Simulation summary

Crystal & Symmetry & Theory & Specific heat c$_v$ at 298 K [J g⁻¹ K⁻¹] \\
\hline
CsSbO$_5$H$_4$ & P$\bar{1}$ & r2SCAN meta-GGA & 0.478 \\
BaZnSi3O8 & P-1 & r2SCAN meta-GGA & 0.521 \\
TlCu(SeO4)(OH) & P21/m & r2SCAN+rVV10 & 0.377 \\
La$_2$S$_3$ (lanthanum sulfide) & Pnma & r2SCAN+rVV10 & 0.312 \\
IrPt$_2$O$_6$ & C2/m & r2SCAN+rVV10 & 0.232 \\
KNOF$_2$ & Pnma & r2SCAN meta-GGA & 0.979 \\
CaSr$_4$O$_5$ & I4/m & r2SCAN meta-GGA & 0.471 \\
hexagonal gallium(III) sulfide & - & r2SCAN meta-GGA & 0.469 \\
Be$_2$ZnS$_3$ & Fdd2 & r2SCAN meta-GGA & 0.658 \\
In$_2$Ba$_3$O$_5$Se & P4/mmm & r2SCAN meta-GGA & 0.302 \\
Cs$_3$AsO$_4$ (cesium arsenate) & Pnma & r2SCAN meta-GGA & 0.311 \\
1T-zirconium disulfide & - & r2SCAN+rVV10 & 0.434 \\